Computed values

## amorphous SiO2 with 4.1 OH per nm², band of the O-H stretch of hydrogen-bonded OH bonded to Si (the lower in wavenumber of 2 such; one mode per cell), 1.5 nm² cell
r2SCAN+rVV10 results
remark: not checked against measurements; one small patch, and a learned potential made the glass
out-of-plane IR intensity per cell: 0.2 km/mol

## clean 2×1-reconstructed Si(001) surface, band of the Si-O stretch of OH bonded to Si (mixed with the bend of OH bonded to Si; the lower in wavenumber of 2 such; one mode per cell) at the reacting site after the step H2O(g) → OH* + H* (at the two atoms of one dimer (bare Si and bare Si)), 2.4 nm² surface cell
r2SCAN+rVV10 results
remark: not checked against measurements; this method's intensities are noisy on Si and Ge, and weak ones by twofold or more; the product may have lower forms
out-of-plane IR intensity per cell: 84 km/mol

## β-Si3N4(0001) covered with NH2 (6.0 nm⁻²) and NH (6.0 nm⁻²), band of the rock of CH3 bonded to N (mixed with the antisymmetric Hf-N stretch of N bonded to two C and Hf; the 3rd highest in wavenumber of 3 such; 2 modes per cell) at the reacting site after the step N-H* + Hf(NMe2)4 → N-Hf(NMe2)3* + HNMe2, 1.5 nm² surface cell
DFT-PBEsol results
remark: not checked against measurements; the product may have lower forms; rough, from few k-points
IIR per cell (in-plane, x + y): 63 km/mol